Calculated properties

Crystal, System, Theory, Remark, log10 of the pseudo-first-order rate constant (s⁻¹) for reaction of a free site with the gas at 1 Torr and 100 °C, log10 of the pseudo-first-order rate constant (s⁻¹) for reaction of a free site with the gas at 1 Torr and 200 °C, log10 of the pseudo-first-order rate constant (s⁻¹) for reaction of a free site with the gas at 1 Torr and 300 °C, log10 of the pseudo-first-order rate constant (s⁻¹) for reaction of a free site with the gas at 1 Torr and 400 °C
"dried amorphous SiO2, with strained, exposed Si and 1.4 free OH per nm²", "reaction O-H* + Si2Cl6 → O-Si(SiCl3)Cl2* + HCl (first ligand exchange; SiCl3 = trichlorosilyl), 1.45 nm² cell", transition-state theory on HSE06-D3(BJ)//r2SCAN+rVV10, r2SCAN+rVV10 missed its lab check on barriers; one patch of a glass that a learned potential made, -1.7, -1.6, -1.5, -1.4